Computed values

M05-2X predicts that a Se$_{S}$ center (site 2 of 3) in Hf$_3$Sr$_2$S$_8$ (space group C2/m, no. 12) (1-in-16 replacement) has a theoretical maximum bandgap in the neighbourhood of the Fermi energy of 4.943 eV and a theoretical energy gap between occupied and unoccupied states of 4.943 eV.

HSE gives a Zr$_{Hf}$ center in tetragonal perovskite HfSrO$_3$ (1-in-8 replacement) a theoretical maximum bandgap in the neighbourhood of the Fermi energy of 5.634 eV and a theoretical energy gap between occupied and unoccupied states of 5.634 eV. Measurements on undoped HfSrO3 (cubic perovskite, Pm-3m) find a band gap of 6.1 eV.

TPSSh predicts that Sb substituting for Si (site 1 of 3) in breyite (CaSiO3) (space group P-1) (1 in 6) has a theoretical maximum bandgap in the neighbourhood of the Fermi energy of 2.716 eV, a theoretical energy gap between occupied and unoccupied states of 1.436 eV, a total spin magnetic moment of the cell of 1 μ_B and a largest single-site spin moment (m$_{max}$) of 0.337 μ_B.

HSE06+D3(BJ) gives In7FeSe8 (space group Cm) (far pair) a theoretical maximum bandgap in the neighbourhood of the Fermi energy of 0.208 eV, a theoretical energy gap between occupied and unoccupied states of 0.208 eV, a total spin magnetic moment of the cell of 8 μ_B and a largest single-site spin moment (m$_{max}$) of 3.717 μ_B.